Computed values

RhCl(PF3)2* → RhCl(PF3)* + PF3* on CO-precovered Rh(111) (7.6 CO/nm²), cell cross-section 1.57 nm^2 by rev-vdW-DF2 (remark: the barrier may be too high, as the path starts above the reactants' lowest state; an earlier saddle may be higher) => Rh-F distance in the transition state (breaking bond) 2.67 Å, magnitude of the transition state's imaginary frequency (rigid slab) 51 cm-1, net Bader charge on the adsorbate in the transition state 0.04 e, zero-point correction to the forward barrier -0.02 eV